We ran r²SCAN+rVV10 on the ligand transfer O* + PCl3 → O-PCl2* + Cl*, which hands Cl to a top Si atom (originally bonded to 4 O) on amorphous SiO2 with 1.4 free OH per nm² (1.45 nm² cell) (remark: one patch of a glass that a learned potential made; the site is in a strained three-membered ring; the surface is metastable, as it has a lower form) and found that its interatomic Cl-Si distance in the activated complex (bond made by the reaction) is 2.28 Å, its interatomic P-O distance in the activated complex (bond made by the reaction) is 2.15 Å, its P-Cl separation at the saddle point (bond broken in the reaction) is 2.24 Å and its minimum possible magnitude of the TS imaginary frequency is 174 cm^-1.